Computed values

We ran LDA on a W_Hg center in Cu2HgSnTe4 [I-42m, #121] (site fraction 1/4) (remark: doubtful) and found that its total spin magnetic moment of the cell is 0.406 Bohr magnetons and its largest local magnetic moment (spin contribution) is 0.223 Bohr magnetons.
We ran GGA-PBEsol on Bi incorporated on the Pb sublattice (Bi<sub>Pb</sub>) (site 4 of 5) in Pb<sub>5</sub>SnSSe<sub>5</sub> [P1] (1 of 15 replaced) and found that its calculated HOMO-LUMO gap is 0.000 eV.
We ran GGA-PBEsol on MgZnGeO4 [Cm] and found that its mean atomic volume is 11.9 A^3/atom.
When the (100) surface of LiAg3Cl4 [I-42m] (5.8 Å film) is calculated with MACE-MPA-0+D3(BJ) (machine-learned potential), the surface energy per unit area is 0.40 J/m².